Crystal, Symmetry, Case, Functional, Remark, Result, experiment
Al₃As₂P, "Imm2, no. 44", -, DFT (PBEsol), -, density 3.292 g/cm³; mean distance to the nearest neighbour 2.400 Å; lattice constant a 3.966 Å; lattice constant b 11.89 Å; lattice constant c 5.601 Å; mean distance from the Al site to its 4 nearest neighbours 2.427 Å, -
Ge-I, -, -, AM05, -, density of states within about 0.2 eV of the Fermi level 0.018 states/eV per atom, -
AgCu₂Sn, "Fm3̄m, no. 225", "+4.5% (111) biaxial strain, out-of-plane dimension fixed", DFT (PBE), -, mean distance to the nearest neighbour 2.758 Å; shortest distance from Sn to its first shell of neighbours 2.751 Å; longest distance from Sn to its first shell of neighbours 2.879 Å, -
CdTe₂Zn, "P4̄m2, no. 115", -, AM05, -, calculated smallest direct gap 0.897 eV, -
Bi2Te3, -, "sheet, -1% biaxial strain in its plane", SCAN, -, ionization energy 5.5 eV, -
Br₄CdHg, "P4̄m2, no. 115", "(001) biaxial strain, ε = -0.75%", PBE+D3(BJ), without LO-TO splitting, highest zone-center phonon 191 cm⁻¹, -
NbO₆Sr₂Zr, "P4/mmm, no. 123", at p = 6 GPa, DFT (PBEsol), -, density of states within about 0.2 eV of the Fermi level 0.201 states/eV per atom, -
CSn₂Te₆, "C222, no. 21", -, DFT (PBE), -, density 4.178 g/cm³; mean distance to the nearest neighbour 2.496 Å; lattice constant a 7.177 Å; lattice constant b 14.41 Å; lattice constant c 7.803 Å; mean distance from the Te site to its first shell of neighbours 2.530 Å, -
SnSi3O8, P-4, -, MACE-MPA-0 (machine-learned potential), -, formation energy -2.6 eV per atom, -
FeRuS₄, "P2/m, no. 10", -, DFT (r2SCAN), -, formation energy -0.6 eV per atom, -
AsIn₃NSb, "P3m1, no. 156", "(0001) biaxial strain, ε = -0.8%", DFT (r2SCAN), -, volume 26 Å³ per atom, -
Mo₃N₂Ti, "Imm2, no. 44", -, LAK, -, density of states within about 0.2 eV of the Fermi level 0.340 states/eV per atom, -
Y3Sc4GaN8, Pmmm, +2% uniaxial strain along [100], DFT (PBEsol), -, volume 12 Å³ per atom, -
HfO₆PbSr₂, "I4/m, no. 87", -, DFT (PBE), -, electron effective mass 0.39 electron masses, -
O₄TaV, "Pmmm, no. 47", -, DFT (PBEsol), -, volume 11 Å³ per atom, -
GeHfO₈Zr₂, "I4̄, no. 82", "+1% (001) biaxial strain, out-of-plane dimension fixed", GLLB-SC, -, calculated smallest direct gap 7.181 eV, -
NbP₂Ta, "Pmm2, no. 25", -, DFT (PBE), -, volume 16 Å³ per atom, -
B20-type GeMn, -, -, DFT (PBEsol), -, density 8.250 g/cm³; mean distance to the nearest neighbour 2.387 Å; lattice constant a 4.683 Å; mean distance from the Mn site to its 13 nearest neighbours 2.679 Å, "a = 4.795 Å (B20 (FeSi type), X-ray powder diffraction)"
N₂NbTi, "Imma, no. 74", -, MACE-MPA-0 (machine-learned potential), -, bulk modulus 283 GPa, -
Co₂RhRu, "P3m1, no. 156", "+1.5% (0001) biaxial strain, out-of-plane dimension fixed", PW91, -, density of states within about 0.2 eV of the Fermi level 1.089 states/eV per atom; mean Fermi velocity 3.541 10⁵ m/s; spin polarisation near the Fermi level -10.89 %; largest spin moment on one atom 1.722 μB, -
ferroelectric CsH₂O₄P, -, "(001) biaxial strain, ε = -1.6%", DFT (PBEsol), -, static dielectric constant 8, "unstrained CsH2O4P (P21/m): static permittivity = 6.15 (285 K, at 9.5 GHz)"
AgHg, "Pm3̄m, no. 221", -, revPBE, -, calculated band gap 0.0 eV, -
GeSb₂SeTe₃, -, "isolated sheet, uniaxial strain of +1% parallel to the shortest primitive vector", SevenNet-0 (machine-learned potential), -, "energy relative to the unstrained cell 0.338 meV/atom; uniaxial stress, positive in tension 0.486 N/m", -
TiNiSi4, R-3m, +0.5% uniaxial strain along [11-20], DFT (PBEsol), -, volume 14 Å³ per atom, -